Computed values

Within GGA-PBEsol, NaNCO (R3m) ((0001) plane strained biaxially by +2.4%) is found to have a lowest zone-centre optic mode frequency (negative when imaginary) of 108.7 cm^-1, a direction-averaged optical dielectric constant of 2.171, a zero-frequency electronic refractive index (directional average) of 1.474 and an optical anisotropy Δn (ne − no) of 0.262. In experiments on unstrained NaNCO (F5_1 type, R3m), the refractive index is 1.389 (at 589 nm, in the basal plane).
Within PET-OMat-S (machine-learned potential), Pb4GeS4Se (R3m) is found to have a lowest zone-centre optic mode frequency (negative when imaginary) of -46.94 cm^-1.
Within PET-OMAD-S+D3(BJ) (machine-learned potential), XeF4 (I4/m) (at 4 GPa) is found to have a lowest zone-centre optic mode frequency (negative when imaginary) of 187.4 cm^-1.
Within PET-OMat-S (machine-learned potential), Ni2RuTiGe2 (P4mm) is found to have a lowest zone-centre optic mode frequency (negative when imaginary) of 98.11 cm^-1.
Within GGA-PBEsol, Sc4YN5 (R-3m) is found to have a lowest zone-centre optic mode frequency (negative when imaginary) of 115.9 cm^-1.
Au2Ta (Immm) was studied in GGA-PBEsol, where its lowest zone-centre optic mode frequency (negative when imaginary) equals 87.12 cm^-1.
NiMo2W (P4/mmm) was studied in MACE-MPA-0 (machine-learned potential), where its lowest zone-centre optic mode frequency (negative when imaginary) equals 114.1 cm^-1.
Within GGA-PBEsol, GaNiAgTi (F-43m) is found to have a lowest zone-centre optic mode frequency (negative when imaginary) of 113.9 cm^-1.
Within EAM (force field), CoCu3Al (I4mm) is found to have a lowest zone-centre optic mode frequency (negative when imaginary) of 128.1 cm^-1.
Ag4TiSc (P4/mmm) was studied in PET-OMat-S (machine-learned potential), where its lowest zone-centre optic mode frequency (negative when imaginary) equals 82.66 cm^-1.
Within SevenNet-0 (machine-learned potential), ZnPb3Se2Te2 (R-3m) is found to have a lowest zone-centre optic mode frequency (negative when imaginary) of -33.66 cm^-1.
Within GGA-PBEsol, Rb2KYF6 (Fm-3m) is found to have a lowest zone-centre optic mode frequency (negative when imaginary) of -89.08 cm^-1.
Within GGA-PBEsol, NiPdNa2H6 (P-3m1) is found to have a lowest zone-centre optic mode frequency (negative when imaginary) of 76.73 cm^-1.
TaNi7 (I4/mmm) was studied in EAM (force field), where its lowest zone-centre optic mode frequency (negative when imaginary) equals 124.0 cm^-1.
Within SevenNet-l3i5+D3(BJ) (machine-learned potential), LaSnO2Br (I4mm) is found to have a lowest zone-centre optic mode frequency (negative when imaginary) of 68.73 cm^-1.
AlCoRuNb (F-43m) was studied in PET-OMat-S (machine-learned potential), where its lowest zone-centre optic mode frequency (negative when imaginary) equals 195.4 cm^-1.
Within PET-MAD-S 1.6 (machine-learned potential), Na2CaI4 (C2/m) is found to have a lowest zone-centre optic mode frequency (negative when imaginary) of 20.95 cm^-1.
IrNaS2 (P-3m1) was studied in r2SCAN+D3(BJ), where its lowest zone-centre optic mode frequency (negative when imaginary) equals 133.7 cm^-1, its direction-averaged optical dielectric constant equals 8.534 and its zero-frequency electronic refractive index (directional average) equals 2.921.
AlMnSi (Pnma) was studied in GGA-PBEsol, where its lowest zone-centre optic mode frequency (negative when imaginary) equals 166.8 cm^-1.
Ni2RuTi2Si5 (P4/mmm) was studied in GGA-PBEsol, where its lowest zone-centre optic mode frequency (negative when imaginary) equals 65.46 cm^-1.
HgPd6Pt (P4/mmm) was studied in PET-OMat-S (machine-learned potential), where its lowest zone-centre optic mode frequency (negative when imaginary) equals 74.94 cm^-1.
InNb2Hf (P4/mmm) was studied in GGA-PBEsol, where its lowest zone-centre optic mode frequency (negative when imaginary) equals 112.1 cm^-1.
Within GGA-PBEsol, Ca2Co3Cd (R-3m) is found to have a lowest zone-centre optic mode frequency (negative when imaginary) of 95.11 cm^-1.
Within EAM (force field), MgPd4Pt4 (I4/mmm) is found to have a lowest zone-centre optic mode frequency (negative when imaginary) of 85.23 cm^-1.
Al2Si2O7 (Fd-3m) (in the Sc2Si2O7 lattice) was studied in PET-OMat-S (machine-learned potential), where its lowest zone-centre optic mode frequency (negative when imaginary) equals -234.0 cm^-1.
In2TeSe (P63mc) was studied in rev-vdW-DF2, where its lowest zone-centre optic mode frequency (negative when imaginary) equals 14.98 cm^-1.
Within HSE, Cu2HfP2 (P-3m1) (-1.5% biaxial strain in the (0001) plane) is found to have a lowest zone-centre optic mode frequency (negative when imaginary) of 111.1 cm^-1.
Within PET-OMat-S (machine-learned potential), Mo8Ni (I4/mmm) is found to have a lowest zone-centre optic mode frequency (negative when imaginary) of 85.64 cm^-1.
Within GGA-PBEsol, TiTa3C2Ge2 (P3m1) is found to have a lowest zone-centre optic mode frequency (negative when imaginary) of 77.14 cm^-1.
GaVO4 (I41/a) was studied in GGA-PBEsol, where its lowest zone-centre optic mode frequency (negative when imaginary) equals 58.45 cm^-1, its direction-averaged optical dielectric constant equals 4.360, its zero-frequency electronic refractive index (directional average) equals 2.088 and its optical anisotropy Δn (ne − no) equals -0.362.
Pt2YGe2 (P4/nmm) was studied in PET-OMat-S (machine-learned potential), where its lowest zone-centre optic mode frequency (negative when imaginary) equals 46.18 cm^-1.
Sb3As5O14 (P-1) was studied in SevenNet-l3i5+D3(BJ) (machine-learned potential), where its lowest zone-centre optic mode frequency (negative when imaginary) equals 49.98 cm^-1.